We ran HSE06 on Zn4Hg4SeS3Te4 [Pm] (remark: doubtful: it includes the strain energy of another functional's geometry) and found that its E_mix (ref. HgZnSTe and HgZnSeTe, both R3m) is -1.710 meV/atom.